crystal & symmetry & method & result \\
\hline
hexagonal La$_2$PdAgGe$_2$ & No. 187 & r2SCAN+SOC & electronic DOS in a window of about ±0.2 eV centered on the Fermi energy 0.513 states/eV per atom \\
tetragonal Pd$_2$Cu$_2$Zn & No. 139 & HSE06 & electronic DOS in a window of about ±0.2 eV centered on the Fermi energy 0.192 states/eV per atom; Hill shear modulus 50.14 GPa; isotropic Young's modulus in the Voigt–Reuss–Hill (VRH) scheme 134.7 GPa; c$_{11}$ 189.4 GPa; c$_{12}$ 111.0 GPa; c$_{13}$ 132.2 GPa \\